Computed values

dried amorphous SiO2, with strained, exposed Si and 1.4 free OH per nm², intact adsorbed SiHMe3, coverage 0.69 per nm² by r2SCAN on r2SCAN+rVV10 geometries (remark: one small patch, and a learned potential made the glass; the surface is metastable, as it has a lower form; at best metastable, as a reacted form is lower) → change in the vacuum energy level from the adsorbate-free to the adsorbate-covered surface -0.88 eV
pristine (001) facet of m-HfO2, reacted SiMe3Cl (split into C3H9Si (on O) and Cl (on Hf)), surface coverage 0.95 nm⁻² by r2SCAN on r2SCAN+rVV10 geometries (remark: the surface is metastable, as it has a lower form; other products may be lower) → change in the vacuum energy level from the adsorbate-free to the adsorbate-covered surface -0.25 eV
pristine p(2×2)-reconstructed Si(100) with buckled dimers, reacted SiCl2 (split into ClSi (on Si) and Cl (on Si)), surface coverage 0.85 nm⁻² by r2SCAN on r2SCAN+rVV10 geometries (remark: other products may be lower) → change in the vacuum energy level from the adsorbate-free to the adsorbate-covered surface 0.05 eV
pristine β-Si3N4(0001), intact adsorbed aniline, surface coverage 0.67 nm⁻² by r2SCAN on r2SCAN+rVV10 geometries (remark: the surface is metastable, as it has a lower form) → change in the vacuum energy level from the adsorbate-free to the adsorbate-covered surface -1.14 eV